Calculated properties

1. cubic scandium oxide [Ia-3, #206], vacancy-mediated F diffusion on the O sublattice, path: the lowest for long-range travel, charge +1: HSE (remark: a rival form or path lies close; not checked against measurements) lowest principal value of the elastic dipole difference, saddle point minus orientation-averaged ground state (positive = expansive) -2.0 eV, second-largest eigenvalue of the migration dipole tensor P_sad − ⟨P_gs⟩, ground state averaged over its orientations, positive sign for dilation 2.0 eV, largest principal value of the saddle-point elastic dipole tensor relative to the orientationally averaged ground-state dipole tensor (positive for lattice expansion) 8.4 eV
2. rhombohedral perovskite lanthanum aluminate, Co_i diffusion, path: the lowest for long-range travel, charge 0: GGA-PBEsol (remark: rough, as the host's stress is far from linear; a rival form or path lies close; the supercell may bias an open shell's anisotropy; depends on the cell's size; not checked against measurements) lowest principal value of the elastic dipole difference, saddle point minus orientation-averaged ground state (positive = expansive) 0.5 eV, second-largest eigenvalue of the migration dipole tensor P_sad − ⟨P_gs⟩, ground state averaged over its orientations, positive sign for dilation 6.3 eV, largest principal value of the saddle-point elastic dipole tensor relative to the orientationally averaged ground-state dipole tensor (positive for lattice expansion) 12.1 eV
3. zinc-blende GaP [F-43m], Ge migration by the interstitial mechanism, path: the lowest for long-range travel, charge 0: DD-r2SCAN (remark: a rival form or path lies close; not checked against measurements) lowest principal value of the elastic dipole difference, saddle point minus orientation-averaged ground state (positive = expansive) -7.1 eV, second-largest eigenvalue of the migration dipole tensor P_sad − ⟨P_gs⟩, ground state averaged over its orientations, positive sign for dilation -1.8 eV, largest principal value of the saddle-point elastic dipole tensor relative to the orientationally averaged ground-state dipole tensor (positive for lattice expansion) 9.5 eV
4. α-alumina [R-3c, #167], Pt_i diffusion, path: the lowest for long-range travel, charge +2: GGA-PBEsol (remark: a change of spin could lower the barrier; a rival form or path lies close; the supercell may bias an open shell's anisotropy; not checked against measurements) lowest principal value of the elastic dipole difference, saddle point minus orientation-averaged ground state (positive = expansive) -2.4 eV, second-largest eigenvalue of the migration dipole tensor P_sad − ⟨P_gs⟩, ground state averaged over its orientations, positive sign for dilation 8.3 eV, largest principal value of the saddle-point elastic dipole tensor relative to the orientationally averaged ground-state dipole tensor (positive for lattice expansion) 22.2 eV
5. hexagonal lanthanum oxide, Br_i diffusion, path: the lowest for long-range travel within one plane, charge -1: HSE (remark: not checked against measurements) lowest principal value of the elastic dipole difference, saddle point minus orientation-averaged ground state (positive = expansive) -10.3 eV, second-largest eigenvalue of the migration dipole tensor P_sad − ⟨P_gs⟩, ground state averaged over its orientations, positive sign for dilation -0.3 eV, largest principal value of the saddle-point elastic dipole tensor relative to the orientationally averaged ground-state dipole tensor (positive for lattice expansion) 9.3 eV
6. ZB gallium arsenide, vacancy-mediated Se diffusion on the As sublattice, path: the lowest for long-range travel, charge +2: GGA-PBEsol (remark: the pair may not be bound; a rival form or path lies close; the same calculation in r2SCAN missed its lab check) lowest principal value of the elastic dipole difference, saddle point minus orientation-averaged ground state (positive = expansive) -2.6 eV, second-largest eigenvalue of the migration dipole tensor P_sad − ⟨P_gs⟩, ground state averaged over its orientations, positive sign for dilation -0.6 eV, largest principal value of the saddle-point elastic dipole tensor relative to the orientationally averaged ground-state dipole tensor (positive for lattice expansion) 14.3 eV
7. cubic boron nitride, vacancy-mediated C diffusion on the N sublattice, path: the lowest for long-range travel, charge 0: r²SCAN (remark: not checked against measurements) lowest principal value of the elastic dipole difference, saddle point minus orientation-averaged ground state (positive = expansive) -11.5 eV, second-largest eigenvalue of the migration dipole tensor P_sad − ⟨P_gs⟩, ground state averaged over its orientations, positive sign for dilation 7.6 eV, largest principal value of the saddle-point elastic dipole tensor relative to the orientationally averaged ground-state dipole tensor (positive for lattice expansion) 35.4 eV
8. theta-tantalum nitride, He_i diffusion, path: the lowest for long-range travel along one line: RPBE (remark: not checked against measurements) lowest principal value of the elastic dipole difference, saddle point minus orientation-averaged ground state (positive = expansive) -3.6 eV, second-largest eigenvalue of the migration dipole tensor P_sad − ⟨P_gs⟩, ground state averaged over its orientations, positive sign for dilation 2.3 eV, largest principal value of the saddle-point elastic dipole tensor relative to the orientationally averaged ground-state dipole tensor (positive for lattice expansion) 2.3 eV
9. wurtzite zinc oxide, Pd_i diffusion, path: the lowest for long-range travel, charge 0: r²SCAN (remark: a rival form or path lies close; not checked against measurements) lowest principal value of the elastic dipole difference, saddle point minus orientation-averaged ground state (positive = expansive) -0.9 eV, second-largest eigenvalue of the migration dipole tensor P_sad − ⟨P_gs⟩, ground state averaged over its orientations, positive sign for dilation 0.8 eV, largest principal value of the saddle-point elastic dipole tensor relative to the orientationally averaged ground-state dipole tensor (positive for lattice expansion) 1.2 eV
10. CaF2 [Fm-3m], Cu migration by the interstitial mechanism, path: the lowest for long-range travel, charge +2: r²SCAN (remark: a rival form or path lies close; the supercell may bias an open shell's anisotropy; not checked against measurements) lowest principal value of the elastic dipole difference, saddle point minus orientation-averaged ground state (positive = expansive) 1.5 eV, second-largest eigenvalue of the migration dipole tensor P_sad − ⟨P_gs⟩, ground state averaged over its orientations, positive sign for dilation 6.8 eV, largest principal value of the saddle-point elastic dipole tensor relative to the orientationally averaged ground-state dipole tensor (positive for lattice expansion) 11.5 eV
11. wurtzite beryllium oxide [P63mc, #186], Pd_i diffusion, path: the lowest for long-range travel within one plane, charge 0: r²SCAN (remark: not checked against measurements) lowest principal value of the elastic dipole difference, saddle point minus orientation-averaged ground state (positive = expansive) -3.1 eV, second-largest eigenvalue of the migration dipole tensor P_sad − ⟨P_gs⟩, ground state averaged over its orientations, positive sign for dilation 3.0 eV, largest principal value of the saddle-point elastic dipole tensor relative to the orientationally averaged ground-state dipole tensor (positive for lattice expansion) 6.2 eV
12. Ag [Fm-3m], Mg migration by the vacancy mechanism, path: the lowest for long-range travel, on Ag's site, paired with a vacancy of Ag: GGA-PBEsol (remark: this method missed its lab check) lowest principal value of the elastic dipole difference, saddle point minus orientation-averaged ground state (positive = expansive) -0.1 eV, second-largest eigenvalue of the migration dipole tensor P_sad − ⟨P_gs⟩, ground state averaged over its orientations, positive sign for dilation 0.8 eV, largest principal value of the saddle-point elastic dipole tensor relative to the orientationally averaged ground-state dipole tensor (positive for lattice expansion) 6.2 eV